crystal & symmetry & case & functional & remark & result & experiment \\
\hline
BSbO4 & I-4, No. 82 & - & SevenNet-0+D3(BJ) (machine-learned potential) & - & minimum optical phonon frequency ω_min at the Γ point (imaginary modes negative) 156.3 1/cm & - \\
ordered CsPbCl0.5Br2.5 & Fmm2, No. 42 & under biaxial strain of -0.8% in the (010) plane & DFT-PBEsol & - & mean atomic volume 37.7 A^3/atom & - \\
Ba2SnVO6 & P4/mmm & - & DFT-PBE & - & formation energy -2.41 eV atom⁻¹ & - \\
W3CP2 & R32, No. 155 & lattice fixed to that of Ta3CP2 & DFT-PBE & - & density of electronic states g(E) within roughly 0.2 eV on either side of the Fermi level 0.459 states/eV per atom & - \\
ordered Mg0.625Cd0.375Se & P222, No. 16 & lattice fixed to that of Mg5Cd3S8 & DFT-PBEsol & - & calculated E_gap 2.12 eV & - \\
CaSn3Se2S2 & P4/mmm, No. 123 & under biaxial strain of +1% in the (001) plane & DFT-r2SCAN & - & mean atomic volume 26.1 A^3/atom & - \\
beta-Zr2N2S & - & +1.5% uniaxial strain parallel to [1-100] & DFT-r2SCAN & - & electron band mass 0.44 mₑ & - \\
Zn3InAlO6 & R3m, No. 160 & -3.6% uniaxial strain parallel to [1-100] & DFT-PBE & - & calculated E_gap 1.34 eV & - \\
LiAgCS3 & Cc, No. 9 & - & LAK & - & calculated E_gap 1.33 eV & - \\
B2 CoFe & Pm-3m, No. 221 & - & DFT-r2SCAN & - & net magnetization 2.42 μB per atom & saturation moment per atom 2.35 μB (CuZn type, 0 K, ordered state) \\
ordered W0.5Mo0.5C & P63/mmc, No. 194 & under biaxial strain of +0.75% in the (0001) plane & DFT-PBEsol & - & density of electronic states g(E) within roughly 0.2 eV on either side of the Fermi level 0.295 states/eV per atom; energy relative to the unstrained structure 2.856 meV/atom; mean in-plane stress σ∥ (positive = tensile) 5.806 GPa & - \\
HfGeO4 & I41/a & +6.75% shear strain between [100] and [001] & mBJ & doubtful & directional harmonic mean hole mass ⟨1/mh*⟩⁻¹ 1.566 mₑ & - \\